Task: estimate the r2SCAN+rVV10 result for the Ta(110) (Im3̄m)/FeP₂(010) (Pnnm) interface (remark: this method failed a lab check: work of separation).
Answer: work of separation W_sep 3.84 J/m2